Relaxed structures from a DFT study of C on P's site at the Ga core of the 30° Shockley partial in GaP (F-43m)

They can include metastable forms and reference structures, such as a clean host or a free molecule. Learned potentials proposed many of the starting structures, and made any amorphous part.

The defect in the dipole's cell (CGa288P287, charge -1), relaxed in r2SCAN:
576
Lattice="20.6184 -18.908 0.9328 19.5518 18.908 -0.8187 0 0 15.4207" pbc="T T T"
P 12.016 9.056 -0.345
Ga 27.625 9.822 -0.279
P 16.534 5.901 -0.175
Ga 25.445 6.668 -0.202
P 18.741 9.036 -0.156
P 25.413 9.027 -0.204
Ga 14.26 9.842 -0.222
Ga 20.969 9.816 -0.152
P 14.286 12.206 -0.193
Ga 16.599 3.545 -0.112
Ga 23.292 3.527 -0.097
P 23.225 5.886 -0.149
Ga 18.767 6.677 -0.145
P 20.97 12.176 -0.116
Ga 16.529 12.982 -0.123
Ga 23.19 12.958 -0.145
P 23.212 15.319 -0.071
Ga 21.186 0.383 0.042
P 16.59 15.336 -0.039
Ga 18.828 16.131 -0.015
P 12.473 -0.441 0.14
Ga 14.628 0.4 0.051
Ga 25.832 -2.745 0.227
Ga 12.494 -2.808 0.277
P 28.191 -6.642 0.386
Ga 10.317 -6.062 0.449
P 30.488 -3.373 0.391
Ga 30.436 -5.766 0.479
P 10.347 -3.746 0.456
P 8.071 -6.742 0.569
Ga 5.863 -2.791 0.688
P 5.905 -0.412 0.823
Ga 32.742 -2.354 0.915
Ga 3.754 0.424 0.929
P 39.642 -0.41 1.059
Ga 37.428 0.372 1.108
P 4.056 2.774 1.156
Ga 6.325 3.546 1.219
C 32.918 -0.353 1.277
P 6.385 5.91 1.318
Ga 33.166 3.616 1.441
P 33.198 5.961 1.477
Ga 8.639 6.673 1.497
P 9.214 -0.601 1.615
P 10.985 2.7 1.624
P 30.985 2.814 1.579
Ga 28.767 6.717 1.604
P 28.746 9.067 1.628
Ga 10.896 9.882 1.555
Ga 13.213 3.537 1.731
P 13.161 5.899 1.657
P 26.563 5.897 1.716
Ga 15.401 6.687 1.738
P 15.385 9.049 1.718
Ga 24.303 9.809 1.733
P 17.724 2.75 1.839
P 24.41 2.745 1.833
Ga 19.951 3.531 1.847
Ga 26.624 3.533 1.765
P 19.886 5.889 1.791
Ga 22.112 6.67 1.78
P 22.081 9.029 1.772
Ga 17.622 9.827 1.77
P 17.637 12.186 1.806
P 24.296 12.168 1.765
Ga 19.866 12.971 1.823
P 28.996 -0.372 1.858
Ga 24.548 0.385 1.933
P 19.917 15.332 1.906
Ga 22.141 16.13 1.885
P 15.651 -0.398 2.032
P 22.331 -0.403 1.971
Ga 11.305 0.376 1.993
Ga 17.864 0.394 1.989
Ga 31.201 0.485 2.05
P 18.01 -16.16 2.123
Ga 20.223 -15.35 2.089
P 20.235 -3.543 2.106
Ga 15.779 -2.758 2.132
Ga 22.461 -2.76 2.107
P 20.293 -12.988 2.164
Ga 15.861 -12.188 2.222
Ga 22.522 -12.198 2.174
P 15.868 -9.828 2.244
P 22.55 -9.835 2.201
Ga 18.087 -9.047 2.202
Ga 24.786 -9.048 2.244
P 18.068 -6.686 2.186
P 24.783 -6.686 2.217
Ga 20.291 -5.902 2.171
P 13.573 -3.562 2.222
P 26.98 -3.529 2.194
Ga 29.212 -2.696 2.218
Ga 13.613 -5.924 2.263
Ga 27.022 -5.888 2.284
Ga 9.191 -2.891 2.308
P 29.283 -9.853 2.389
Ga 11.421 -9.081 2.369
P 11.405 -6.728 2.398
P 31.537 -6.646 2.437
Ga 6.959 -5.964 2.51
Ga 33.78 -5.861 2.64
P 6.975 -3.61 2.562
Ga 7.212 0.392 2.631
P 33.839 -3.5 2.73
Ga 36.107 -2.769 2.835
P 2.727 -0.408 2.863
Ga 34.034 0.241 2.902
Ga 0.524 0.4 2.918
P 36.3 -0.414 3.004
P 7.497 2.712 3.134
P 34.235 2.684 3.291
Ga 32.097 6.713 3.424
Ga 9.777 3.451 3.476
Ga 29.912 3.644 3.506
P 9.774 5.842 3.457
P 29.868 5.982 3.52
P 12.015 9.055 3.51
Ga 12.012 6.676 3.559
Ga 25.452 6.676 3.649
P 25.419 9.036 3.65
Ga 27.637 9.827 3.573
Ga 14.255 9.85 3.63
P 14.35 2.746 3.702
P 27.736 2.752 3.681
Ga 16.588 3.534 3.747
P 16.527 5.895 3.681
P 23.232 5.889 3.705
Ga 18.763 6.675 3.711
P 18.741 9.035 3.699
Ga 20.97 9.819 3.704
P 14.271 12.219 3.653
P 20.98 12.181 3.739
Ga 16.518 12.979 3.736
Ga 23.205 12.969 3.71
Ga 27.864 0.371 3.791
P 21.078 2.744 3.783
Ga 23.296 3.528 3.755
P 16.578 15.336 3.83
P 23.256 15.335 3.782
Ga 18.81 16.134 3.846
P 19.007 -0.4 3.909
P 25.647 -0.4 3.885
Ga 14.475 0.395 3.93
Ga 21.217 0.387 3.888
P 21.328 -16.14 4.012
Ga 23.564 -15.342 4.023
Ga 19.116 -2.758 4.024
P 12.231 -0.416 4.038
Ga 16.872 -15.379 4.055
P 16.954 -13.003 4.129
P 23.638 -12.98 4.105
Ga 19.173 -12.206 4.098
P 19.197 -9.839 4.126
Ga 21.424 -9.051 4.125
P 21.413 -6.689 4.106
Ga 16.954 -5.908 4.115
Ga 23.647 -5.905 4.129
P 16.902 -3.548 4.056
P 23.594 -3.546 4.057
Ga 12.44 -2.771 4.137
Ga 25.828 -2.751 4.087
Ga 25.88 -12.197 4.168
P 25.916 -9.83 4.185
Ga 14.758 -9.057 4.184
P 14.739 -6.699 4.174
P 28.175 -6.662 4.239
P 30.448 -3.441 4.23
P 12.546 -9.849 4.267
Ga 28.16 -9.038 4.29
Ga 10.262 -5.906 4.314
Ga 30.417 -5.819 4.33
P 10.222 -3.512 4.327
P 8.063 -6.724 4.425
Ga 5.934 -2.791 4.537
P 6.184 -0.422 4.633
Ga 31.055 0.586 4.592
Ga 32.745 -2.726 4.68
Ga 3.933 0.396 4.752
P 39.554 -0.404 4.927
P 33.105 -0.42 5.023
Ga 37.338 0.395 4.984
P 4.086 2.76 5.002
Ga 6.342 3.533 5.06
Ga 33.191 3.568 5.237
P 6.393 5.9 5.162
P 33.21 5.929 5.322
Ga 8.642 6.668 5.347
P 30.998 2.822 5.39
Ga 10.894 9.872 5.413
P 10.941 2.676 5.504
P 13.149 5.883 5.517
Ga 28.767 6.712 5.471
P 28.747 9.063 5.486
Ga 13.192 3.513 5.596
Ga 26.618 3.534 5.598
P 19.887 5.89 5.644
P 26.561 5.898 5.569
Ga 15.391 6.68 5.592
Ga 22.113 6.668 5.632
P 15.379 9.045 5.569
P 22.079 9.027 5.627
Ga 17.619 9.822 5.624
Ga 24.301 9.805 5.589
P 24.29 12.162 5.626
P 29.107 -0.337 5.705
P 24.406 2.744 5.686
P 17.729 2.751 5.691
Ga 19.955 3.531 5.699
P 17.636 12.182 5.658
Ga 19.867 12.972 5.673
Ga 22.147 16.136 5.726
P 15.672 -0.403 5.829
P 22.317 -0.405 5.835
Ga 17.878 0.394 5.81
Ga 24.529 0.383 5.799
P 19.922 15.334 5.751
Ga 20.209 -15.349 5.946
P 17.984 -16.145 5.975
P 20.287 -12.985 6.019
Ga 22.516 -12.192 6.031
P 18.066 -6.688 6.046
Ga 20.29 -5.904 6.028
P 13.576 -3.567 6.043
P 20.233 -3.545 5.966
P 27.002 -3.516 6.046
Ga 15.78 -2.762 5.971
Ga 22.458 -2.762 5.965
Ga 11.174 0.367 6.044
Ga 15.864 -12.194 6.07
P 15.868 -9.833 6.103
P 22.549 -9.83 6.056
Ga 18.087 -9.049 6.059
Ga 24.786 -9.044 6.101
P 24.787 -6.68 6.073
Ga 13.617 -5.928 6.102
Ga 27.028 -5.88 6.14
Ga 29.245 -2.67 6.074
P 29.281 -9.861 6.243
Ga 11.421 -9.085 6.193
P 11.408 -6.734 6.19
P 31.531 -6.66 6.299
Ga 6.952 -5.975 6.377
Ga 9.157 -2.889 6.376
Ga 33.782 -5.9 6.523
P 6.95 -3.626 6.456
P 33.826 -3.542 6.631
Ga 36.085 -2.765 6.701
P 2.752 -0.4 6.65
Ga 0.54 0.402 6.722
Ga 7.078 0.41 6.686
P 36.269 -0.404 6.931
Ga 34.054 0.407 7.028
P 7.458 2.739 7.012
P 9.153 -0.595 7.062
P 34.229 2.775 7.181
Ga 9.753 3.469 7.346
Ga 29.911 3.562 7.348
P 9.764 5.852 7.316
Ga 32.096 6.706 7.268
P 29.881 5.929 7.37
Ga 12.008 6.675 7.416
P 12.014 9.052 7.367
Ga 27.627 9.818 7.426
P 27.717 2.765 7.528
P 16.531 5.905 7.536
Ga 25.447 6.666 7.505
P 25.414 9.025 7.505
Ga 14.26 9.834 7.491
P 14.284 12.196 7.522
Ga 27.904 0.411 7.593
P 14.372 2.746 7.555
P 21.073 2.741 7.639
Ga 16.598 3.547 7.598
Ga 23.293 3.525 7.61
P 23.226 5.885 7.56
Ga 18.766 6.678 7.566
P 18.739 9.037 7.555
Ga 20.967 9.817 7.559
P 20.967 12.177 7.595
Ga 16.526 12.975 7.59
Ga 23.188 12.959 7.566
P 23.21 15.32 7.641
P 25.68 -0.394 7.719
Ga 21.19 0.383 7.747
P 16.588 15.334 7.679
Ga 18.827 16.134 7.699
P 18.97 -0.399 7.769
Ga 14.627 0.4 7.762
P 21.331 -16.14 7.857
Ga 16.893 -15.355 7.925
Ga 23.57 -15.345 7.866
P 16.885 -3.544 7.913
P 23.601 -3.542 7.909
Ga 19.104 -2.757 7.88
Ga 25.835 -2.746 7.934
P 12.471 -0.441 7.851
P 16.958 -12.988 7.989
P 23.64 -12.983 7.952
Ga 19.178 -12.2 7.957
Ga 25.884 -12.208 8.017
P 19.201 -9.836 7.983
P 25.916 -9.838 8.039
Ga 14.748 -9.057 8.038
Ga 21.427 -9.049 7.982
P 14.724 -6.695 8.032
P 21.417 -6.687 7.962
Ga 16.943 -5.906 7.972
Ga 23.649 -5.902 7.984
Ga 12.494 -2.808 7.987
P 12.529 -9.839 8.118
Ga 28.159 -9.044 8.145
P 28.17 -6.667 8.097
P 30.428 -3.445 8.098
Ga 10.317 -6.063 8.161
Ga 30.411 -5.827 8.191
P 10.347 -3.746 8.167
P 8.072 -6.745 8.277
Ga 5.862 -2.79 8.399
P 5.899 -0.411 8.535
Ga 32.696 -2.698 8.554
Ga 3.746 0.423 8.642
P 39.635 -0.406 8.777
Ga 37.426 0.393 8.839
P 4.052 2.772 8.867
Ga 6.322 3.544 8.93
P 32.884 -0.357 8.952
P 6.382 5.907 9.029
Ga 33.166 3.585 9.147
P 33.201 5.94 9.184
Ga 8.636 6.668 9.209
P 9.213 -0.601 9.326
P 10.985 2.701 9.335
P 30.953 2.874 9.304
Ga 28.768 6.715 9.306
P 28.747 9.065 9.334
Ga 10.894 9.871 9.27
Ga 13.213 3.537 9.443
P 13.161 5.899 9.37
P 26.564 5.896 9.424
P 15.382 9.052 9.436
Ga 24.304 9.808 9.442
P 17.725 2.75 9.548
P 24.41 2.744 9.541
Ga 26.623 3.532 9.473
P 19.886 5.889 9.5
Ga 15.4 6.689 9.451
Ga 22.113 6.668 9.489
P 22.081 9.028 9.481
Ga 17.621 9.827 9.482
P 17.634 12.187 9.521
P 24.296 12.167 9.474
Ga 19.864 12.973 9.535
P 28.893 -0.393 9.582
Ga 24.544 0.384 9.636
Ga 19.952 3.53 9.556
P 19.915 15.334 9.62
Ga 22.14 16.131 9.598
P 15.652 -0.398 9.742
P 22.328 -0.404 9.677
Ga 11.304 0.377 9.704
Ga 17.866 0.394 9.698
P 18.002 -16.145 9.834
Ga 20.224 -15.349 9.802
P 20.235 -3.544 9.815
Ga 15.779 -2.759 9.842
Ga 22.462 -2.761 9.817
P 20.292 -12.986 9.875
Ga 15.862 -12.192 9.931
Ga 22.522 -12.199 9.885
P 22.548 -9.836 9.912
Ga 18.087 -9.049 9.913
P 18.067 -6.688 9.896
P 24.779 -6.689 9.928
Ga 20.291 -5.904 9.881
P 13.573 -3.563 9.931
P 26.976 -3.534 9.906
P 15.867 -9.832 9.955
Ga 24.784 -9.051 9.955
Ga 13.613 -5.926 9.972
Ga 27.017 -5.894 9.999
Ga 9.19 -2.891 10.018
Ga 29.212 -2.709 9.954
Ga 30.951 0.618 9.954
P 29.279 -9.86 10.102
Ga 11.424 -9.088 10.078
P 11.407 -6.733 10.107
P 31.533 -6.66 10.156
Ga 6.959 -5.966 10.219
P 6.976 -3.611 10.271
Ga 7.21 0.392 10.34
Ga 33.785 -5.897 10.375
P 33.83 -3.539 10.472
Ga 36.097 -2.777 10.551
P 2.72 -0.407 10.578
Ga 0.514 0.401 10.642
P 36.329 -0.42 10.755
P 7.497 2.713 10.844
Ga 34.132 0.352 10.893
P 34.241 2.747 11.044
Ga 32.103 6.703 11.137
Ga 9.777 3.452 11.187
Ga 29.89 3.687 11.242
P 9.774 5.842 11.169
P 29.86 6.012 11.24
P 12.015 9.056 11.226
Ga 12.012 6.676 11.272
Ga 27.637 9.825 11.281
P 14.35 2.745 11.412
P 27.728 2.755 11.396
P 16.528 5.894 11.392
P 23.233 5.888 11.414
Ga 18.764 6.674 11.421
Ga 25.453 6.675 11.359
P 18.742 9.034 11.409
P 25.42 9.035 11.359
Ga 20.971 9.818 11.413
Ga 14.254 9.853 11.353
P 14.269 12.222 11.394
P 20.981 12.18 11.448
Ga 23.205 12.968 11.419
Ga 27.806 0.371 11.524
P 21.078 2.744 11.492
Ga 16.589 3.533 11.457
Ga 23.297 3.527 11.466
Ga 16.516 12.983 11.452
P 16.569 15.34 11.549
P 23.257 15.334 11.491
P 19.007 -0.401 11.618
P 25.607 -0.405 11.606
Ga 14.476 0.394 11.64
Ga 21.217 0.386 11.598
Ga 18.804 16.135 11.561
P 21.323 -16.139 11.726
Ga 23.562 -15.342 11.735
Ga 19.116 -2.759 11.734
P 12.231 -0.416 11.748
Ga 16.895 -15.359 11.783
P 16.958 -12.99 11.845
P 23.637 -12.981 11.817
Ga 19.178 -12.201 11.812
P 19.197 -9.836 11.838
Ga 21.425 -9.05 11.836
P 21.411 -6.689 11.818
Ga 16.954 -5.909 11.826
Ga 23.645 -5.907 11.842
P 16.902 -3.549 11.766
P 23.59 -3.549 11.768
Ga 12.441 -2.772 11.846
Ga 25.824 -2.755 11.802
Ga 25.879 -12.197 11.88
P 25.915 -9.83 11.897
Ga 14.759 -9.059 11.895
P 14.739 -6.701 11.885
P 12.549 -9.856 11.977
Ga 28.16 -9.037 12.003
P 28.173 -6.662 11.953
Ga 10.263 -5.907 12.022
Ga 30.416 -5.818 12.047
P 10.223 -3.513 12.036
P 30.441 -3.437 11.956
P 8.064 -6.725 12.133
Ga 5.935 -2.791 12.247
P 6.185 -0.422 12.343
Ga 32.732 -2.71 12.419
Ga 31.017 0.611 12.435
Ga 3.937 0.397 12.462
P 39.548 -0.404 12.658
P 4.088 2.761 12.712
Ga 37.327 0.39 12.754
Ga 6.344 3.536 12.77
P 33.054 -0.405 12.875
P 6.395 5.903 12.873
Ga 33.188 3.575 13.013
P 33.209 5.934 13.048
P 30.982 2.864 13.121
Ga 8.643 6.674 13.058
Ga 10.896 9.886 13.126
P 10.942 2.676 13.215
P 13.15 5.882 13.228
Ga 28.761 6.725 13.196
P 28.744 9.073 13.2
Ga 13.193 3.513 13.307
Ga 26.616 3.536 13.319
P 26.559 5.9 13.283
Ga 15.393 6.678 13.304
Ga 22.114 6.668 13.342
P 15.382 9.042 13.284
P 22.081 9.026 13.336
Ga 17.621 9.821 13.334
Ga 24.302 9.804 13.298
P 24.291 12.161 13.335
P 29.059 -0.339 13.424
P 17.73 2.749 13.401
P 24.404 2.745 13.401
Ga 19.956 3.53 13.41
P 19.888 5.889 13.354
P 17.639 12.181 13.368
Ga 19.869 12.97 13.383
Ga 22.149 16.135 13.435
P 15.673 -0.403 13.539
Ga 17.879 0.393 13.52
Ga 24.516 0.385 13.526
P 19.924 15.33 13.459
P 22.308 -0.406 13.552
P 17.983 -16.147 13.702
Ga 20.208 -15.349 13.664
P 20.286 -12.985 13.733
Ga 22.516 -12.192 13.743
Ga 20.289 -5.905 13.74
P 20.231 -3.545 13.677
Ga 15.781 -2.762 13.681
Ga 22.456 -2.762 13.677
Ga 15.864 -12.192 13.791
P 15.868 -9.832 13.816
P 22.55 -9.829 13.768
Ga 18.087 -9.048 13.772
Ga 24.787 -9.042 13.813
P 18.065 -6.688 13.757
P 24.789 -6.678 13.784
Ga 13.618 -5.928 13.812
P 13.576 -3.567 13.753
P 27.002 -3.512 13.76
Ga 29.248 -2.669 13.817
Ga 11.175 0.367 13.754
Ga 11.421 -9.084 13.901
P 11.408 -6.733 13.898
Ga 27.03 -5.875 13.855
P 29.284 -9.853 13.954
P 31.535 -6.642 14.014
Ga 6.953 -5.976 14.086
Ga 9.158 -2.888 14.086
P 6.951 -3.627 14.166
Ga 33.774 -5.843 14.256
P 33.798 -3.478 14.398
Ga 36.067 -2.744 14.417
P 2.762 -0.401 14.36
Ga 0.554 0.4 14.436
Ga 7.081 0.41 14.395
P 36.179 -0.385 14.671
P 7.46 2.74 14.722
P 9.155 -0.595 14.773
P 34.209 2.73 14.935
Ga 33.871 0.328 15.046
P 9.766 5.854 15.026
Ga 32.091 6.721 14.986
Ga 9.754 3.471 15.056
Ga 29.913 3.573 15.094
P 29.878 5.938 15.09
Ga 12.009 6.679 15.126
P 27.719 2.766 15.246
Ga 27.907 0.409 15.339
P 14.373 2.746 15.265
P 25.68 -0.392 15.44
P 21.072 2.742 15.351
P 18.968 -0.398 15.482
P 21.338 -16.14 15.569
Ga 23.575 -15.342 15.576
P 16.885 -3.543 15.623
P 23.598 -3.542 15.62
Ga 19.103 -2.757 15.591
Ga 16.87 -15.377 15.654
P 16.951 -13.002 15.705
P 23.645 -12.979 15.663
Ga 19.171 -12.206 15.67
Ga 25.889 -12.2 15.727
P 19.198 -9.84 15.694
P 25.924 -9.829 15.749
Ga 21.425 -9.051 15.693
P 14.724 -6.692 15.742
P 21.416 -6.688 15.672
Ga 16.943 -5.904 15.683
Ga 23.649 -5.902 15.695
P 12.527 -9.827 15.83
Ga 14.748 -9.053 15.75
Ga 28.168 -9.024 15.855
